DFT results

[WC] ScYN2 [R-3m, rhombohedral], neutral Y vacancy, periodic cell with 28 atoms (remark: doubtful: the moment doesn't fit the electron count, so bands are partly filled on this k-mesh): net spin moment of the cell = 1.454 μB, largest spin moment on one atom = 0.187 μB
[optB86b-vdW] paraguanajuatite (bismuth(III) selenide), Al atom occupying a Bi lattice site, 1/14 substitution (remark: doubtful: it includes the strain energy of another functional's geometry): substitution energy = -0.74 eV
[vdW-DF2] Co3Mn2Ge [Cmmm, orthorhombic]: density of states within about 0.4 eV of the Fermi level = 0.619 states/eV per atom, spin polarisation near the Fermi level = 62.62 %, largest spin moment on one atom = 3.042 μB
[DFT (PBEsol)] InCu4Yb [F-43m, cubic], neutral In antisite on the Yb site, 24-atom cell, chemical potentials of the pure elements: defect formation energy = 1.40 eV
[DFT (PBEsol)] Pt3Mg5 [P-1, triclinic], neutral Mg vacancy (site 3 of 3), periodic cell with 32 atoms: mean outward shift of the defect site's first shell of neighbours = -0.026 Å, largest shift of a host atom = 0.612 Å
[SevenNet-l3i5 (machine-learned potential)] Pb2HgO2Cl2 [C2/m], (010) surface, 7.8 Å film: surface energy = 0.22 J/m²
[hybrid DFT (HSE06)] magnesium silver antimonide (MgAgSb) [I-4c2, tetragonal]: density of states within about 0.4 eV of the Fermi level = 0.052 states/eV per atom
[N12] CdZn4Sc6Si [Cmmm, orthorhombic]: density of states within about 0.4 eV of the Fermi level = 0.750 states/eV per atom
[SCAN+rVV10] MnBa3Sb2O9 [P-3m1, trigonal], Mo atom occupying a Sb lattice site, 1/4 substitution: density of states within about 0.4 eV of the Fermi level = 0.109 states/eV per atom, spin polarisation near the Fermi level = 73.30 %, net spin moment of the cell = 10.71 μB, largest spin moment on one atom = 4.435 μB
[DFT (PBEsol)] Pb2CaO5 [P-1, triclinic]: volume = 14.7 Å³ per atom
[DFT (PBEsol)] zinc molybdate (ZnMoO4) [P2/c, monoclinic], As atom occupying a Zn lattice site, 1/4 substitution (remark: doubtful: differences from other cells or methods may come from unequal k-meshes, smearings or other settings): largest spin moment on one atom = 0.224 μB
[PET-OMat-S (machine-learned potential)] YNiZn3 [P21/m], (010) surface, 6.0 Å film: surface energy = 1.11 J/m²
[DFT (r2SCAN)] NiCr4V5 [P4/mmm, tetragonal], (110) surface plane, d_slab = 8.2 Å: work function = 4.84 eV
[DFT (r2SCAN)] CoRh4 [I4/m, tetragonal], (110) surface plane, d_slab = 8.3 Å: theoretical band gap = 0.00 eV
[DFT (r2SCAN)] VCrTlI6 [P312, trigonal], (11-20) surface plane, d_slab = 3.5 Å (remark: doubtful: a label or description may not fit the structure that was computed): electron affinity = 4.36 eV
[DFT (PBEsol)] ordered Ba0.5Sr0.5ZnO2 [Amm2, orthorhombic]: energy of formation = -2.12 eV per atom
[optB88-vdW] PdCoP [P4/nmm, tetragonal], (100) surface plane, d_slab = 5.3 Å: work function = 4.86 eV
[hybrid DFT (HSE06)] VHf4N4 [I4/m, tetragonal], (110) surface plane, d_slab = 4.9 Å: work function = 2.84 eV
[PET-OMat-S (machine-learned potential)] Co2RuMgC [P4/mmm, tetragonal]: volume = 11.7 Å³ per atom
[DFT (r2SCAN)] Cr4Rh4Ni5 [I4/m], (110) surface, 6.5 Å film: density of states within about 0.2 eV of the Fermi level = 0.986 states/eV per atom, spin polarisation near the Fermi level = 58.94 %, largest spin moment on one atom = 3.174 μB
[r2SCAN-L] Ti8Si2C3N3 [P-3m1, trigonal] (remark: doubtful: it includes the strain energy of another functional's geometry): energy of formation = -1.25 eV per atom
[DFT (PBEsol)] La2ZnSi [P21/m]: density of states within about 0.2 eV of the Fermi level = 0.912 states/eV per atom, shear modulus (Hill average) = 15.70 GPa, Young's modulus (Hill average) = 42.87 GPa, Poisson's ratio (Hill average) = 0.365, longitudinal speed of sound in a polycrystal = 3.489 km/s, transverse speed of sound in a polycrystal = 1.608 km/s
[DFT (r2SCAN)] La2Nb2O5S2 [I4/mmm], N substituting for O (4-fold site), 20% N: density of states within about 0.4 eV of the Fermi level = 0.252 states/eV per atom
[DFT (PBEsol)] AlNi3Ru2Si4 [Cmmm, orthorhombic]: transverse speed of sound in a polycrystal = 3.096 km/s, elastic Debye temperature = 457.3 K
[vdW-DF-cx] Ga2La5 [C2/c, monoclinic], (100) surface plane, d_slab = 8.0 Å: density of states within about 0.2 eV of the Fermi level = 1.269 states/eV per atom
[DFT (PBEsol)] CuScSrTe3 [P2_1/m, monoclinic], neutral Sr vacancy, 24-atom cell, chemical potentials of the pure elements: defect formation energy = 3.95 eV
[DFT (PBEsol)] Au3PdSr2Ba2 [Pmm2, orthorhombic]: density of states within about 0.4 eV of the Fermi level = 0.557 states/eV per atom, energy of mixing from Sr4PdAu3 and Ba4PdAu3 in the Pmm2 structure = 5.740 meV/atom
[DFT (PBEsol)] Sc6SiSe5, thin (010)-oriented layer, film thickness ~12 Å, {110}-oriented with respect to the parent cubic axes, Al in place of the outermost Sc: density of states within about 0.2 eV of the Fermi level = 0.334 states/eV per atom
[hybrid DFT (HSE06)] Sn2Al3RuSc3 [P-62m, hexagonal], (10-10) surface plane, d_slab = 18.0 Å: work function = 3.52 eV
[RPA@r2SCAN] ordered K0.5Li0.5TaO3 [R3, rhombohedral] (remark: doubtful: it includes the strain energy of another functional's geometry): energy of mixing from LiTaO3 and KTaO3 in the R3c structure = 58.33 meV/atom
[HSE12] RbCa2Cl5 [Immm], (100) surface, 10.5 Å film: ionization potential = 7.42 eV
[r2SCAN+D3(BJ)] Ga2BN3 [Imm2, orthorhombic], neutral Ga antisite on the B site, 30-atom cell, chemical potentials of the pure elements (remark: doubtful: it includes the strain energy of another functional's geometry): defect formation energy = 0.75 eV